Simulation summary

unsupported 6-cation-layer (001) slab cleaved from ferroelectric o-Hf<sub>0.5</sub>Zr<sub>0.5</sub>O<sub>2</sub> (Pca21), polar axis c, Hf and Zr in alternate planes, with 3 H2O taken up on each face per 26 Å² cell, faces named by its polarization as cut
functional: PBEsol on r2SCAN+rVV10 geometries
remark: not checked against measurements; the film left that phase as it relaxed, and what it became depends on the search; some molecules are loosely bound and turn easily; sensitive to the arrangement of H
E<sub>vac</sub>(P+ face) − E<sub>vac</sub>(P− face): 0.85 eV